{"formula": "AuScS2", "sg": "R-3m", "xc": "derived from a search for surface states (r2SCAN)", "surface-to-bulk band gap ratio (semilocal DFT) [%]": 100}
{"formula": "strontium orthoplumbate (Sr2PbO4)", "sg": "Pbam", "xc": "derived from a search for surface states (r2SCAN)", "remark": "may differ on a face or cut of like energy", "surface-to-bulk band gap ratio (semilocal DFT) [%]": 88}
{"formula": "hexagonal YGaO3", "sg": "P63cm", "xc": "derived from a search for surface states (r2SCAN)", "surface-to-bulk band gap ratio (semilocal DFT) [%]": 90}
{"formula": "Ba2SrUO6", "sg": "R-3", "xc": "derived from a search for surface states (r2SCAN)", "remark": "may differ on a face or cut of like energy", "surface-to-bulk band gap ratio (semilocal DFT) [%]": 78}
{"formula": "Cu2Al2TeSe3", "sg": "C2", "xc": "derived from a search for surface states (r2SCAN)", "remark": "may differ on a face or cut of like energy", "surface-to-bulk band gap ratio (semilocal DFT) [%]": 100}
{"formula": "Ho3ScO6", "sg": "Ia-3", "xc": "derived from a search for surface states (r2SCAN)", "remark": "4f levels left out", "surface-to-bulk band gap ratio (semilocal DFT) [%]": 84}
{"formula": "scheelite-type calcium molybdate", "xc": "derived from a search for surface states (r2SCAN)", "surface-to-bulk band gap ratio (semilocal DFT) [%]": 96}
{"formula": "alpha-ZnP2", "sg": "P43212", "xc": "derived from a search for surface states (r2SCAN)", "surface-to-bulk band gap ratio (semilocal DFT) [%]": 100}
{"formula": "AgAsO3", "sg": "P-1", "xc": "derived from a search for surface states (r2SCAN+rVV10)", "surface-to-bulk band gap ratio (semilocal DFT) [%]": 95}
{"formula": "Mg2ZnO3", "sg": "P-3m1", "xc": "derived from a search for surface states (r2SCAN)", "surface-to-bulk band gap ratio (semilocal DFT) [%]": 86}
{"formula": "CaRh2O4", "sg": "Pnma", "xc": "derived from a search for surface states (r2SCAN)", "remark": "may differ on a face or cut of like energy", "surface-to-bulk band gap ratio (semilocal DFT) [%]": 45}
{"formula": "olivine magnesium orthogermanate", "xc": "derived from a search for surface states (r2SCAN)", "surface-to-bulk band gap ratio (semilocal DFT) [%]": 96}
{"formula": "cubic cadmium sulfide", "sg": "F-43m", "xc": "derived from a search for surface states (r2SCAN)", "surface-to-bulk band gap ratio (semilocal DFT) [%]": 99}